B1 indium(III) nitride, (001) face, thickness t = 4.6 Å; DFT (PBE); work function 4.13 eV
AgAl (space group R-3m, rhombohedral), (11-20) face, thickness t = 7.3 Å; optB88-vdW; work function 4.57 eV
Ru2GeSi (space group P2_1, monoclinic), (100) face, thickness t = 9.5 Å; DFT (PBE); work function 4.46 eV
BaPb (space group Cmcm), (100) surface, 7.9 Å film; DFT (PBEsol); work function 3.11 eV
Na2CdPb (space group F-43m), (110) surface, 5.3 Å film; DFT-LDA; work function 2.49 eV
Sn4As3 (space group R-3m, rhombohedral), (10-11) face, thickness t = 7.2 Å; DFT-LDA; work function 4.57 eV
In2Te3 (diindium tritelluride) (space group R-3m, rhombohedral), 2D sheet, 3 layers thick; PBE+D4; work function 5.24 eV
HfSi (hafnium monosilicide) (space group P6_3/mmc, hexagonal), (10-10) face, thickness t = 15.9 Å; DFT (PBEsol); work function 4.55 eV
Co2C (dicobalt carbide) (space group Pnnm, orthorhombic), (100) face, thickness t = 4.3 Å; r2SCAN meta-GGA (remark: doubtful); work function 4.45 eV
alpha-cobalt metal (space group P6_3/mmc, hexagonal), (0001) face, thickness t = 17.8 Å; DFT (PBEsol); work function 5.13 eV [lab value: work function 5.2 eV (single crystal, (0001) face, angle-resolved photoemission)]
Mg3Sn, (0001) slab, thickness ≈ 10 Å, In substituted for the outermost Mg; DFT (PBE); work function 3.74 eV
NiCo2SiGe (space group P-6m2), (11-20) surface, 7.6 Å film; DFT (PBEsol); work function 4.87 eV
Ag2PdSn (space group Pmmn, orthorhombic), (100) face, thickness t = 9.4 Å; DFT (PBEsol); work function 4.71 eV
SnGeSe4 (space group P2/m), sheet, 2 layers; PBE+D3(BJ) (remark: doubtful); work function 5.67 eV
PbSnSe2Te (space group R3m, rhombohedral), 2D sheet, 1 ML; rVV10 (remark: doubtful); work function 5.09 eV
NiCu2 (space group Fm-3m), (111) surface, 9.5 Å film; vdW-DF-cx; work function 5.24 eV
TiVSi4 (space group F222, orthorhombic), (110) face, thickness t = 4.1 Å; DFT-LDA; work function 4.17 eV
TiN (titanium mononitride), (001) face, thickness t = 10.6 Å; DFT (PBE); work function 2.90 eV [lab value: TiN (Fm-3m): work function 4.5 eV]
NbVO4 (space group I41md), (110) surface, 7.0 Å film; r2SCAN meta-GGA; work function 5.53 eV
VW3Ge2Si6 (space group C2/m, monoclinic), (100) face, thickness t = 11.8 Å; DFT (PBE); work function 4.52 eV
CuGaI4 (space group C2/m, monoclinic), 2D sheet, 2 layers thick; DFT-LDA; work function 4.91 eV
HfZrCN (space group R3m), (11-20) surface, 8.1 Å film; DFT (PBE); work function 3.09 eV
WMoTe4 (space group Pmn2_1, orthorhombic), 2D sheet, 1 ML; r2SCAN meta-GGA; work function 4.51 eV
Pt (platinum), (001) face, thickness t = 15.7 Å; WC; work function 5.75 eV [lab value: Pt (Fm-3m): work function 5.7 eV]
Mn2VSbTe5 (space group P3m1, trigonal), 2D sheet, 2 layers thick; DFT-LDA (remark: doubtful); work function 5.13 eV
WN (tungsten mononitride) (space group P6_3mc, hexagonal), (10-10) face, thickness t = 5.0 Å; DFT (PBE); work function 4.98 eV [lab value: WN (phase not stated): work function 5 eV (capacitor top electrode material)]
orthorhombic platinum monosilicide, (100) face, thickness t = 8.4 Å; DFT (PBE); work function 4.99 eV [lab value: PtSi (Pnma): work function 4.97 eV]
CoNiGeSi (space group P4mm, tetragonal), (110) face, thickness t = 4.4 Å; DFT (PBE); work function 4.79 eV
Ag2NiSn (space group Pmn2_1, orthorhombic), (100) face, thickness t = 4.6 Å; DFT (PBEsol); work function 4.42 eV
alpha-hafnium metal, (10-10) face, thickness t = 13.7 Å; r2SCAN meta-GGA; work function 3.92 eV [lab value: Hf (P63/mmc): work function 3.53 eV (thermionic)]
Cs2ZrPAs (space group Immm), (010) surface, 10.7 Å film; RPBE; work function 2.32 eV
face-centered cubic metallic lead, (001) face, thickness t = 12.3 Å; PW91; work function 3.78 eV [lab value: Pb (Fm-3m): work function 4.02 eV (mean of literature values)]